Simulation summary

crystal; space group; theory; electron density-of-states effective mass [m_0]; effective electron mass mn* in the direction of lowest mass [m_0]; m*e along the heaviest axis [m_0]; vertical energy gap from the conduction band edge to the next band up [eV]; m*_DOS,h [m_0]; effective hole mass mh* along the direction of smallest mass [m_0]
HgZn3Se4; Pmm2; r2SCAN+rVV10; 0.10; 0.09; 0.11; 2.00; 1.25; 0.24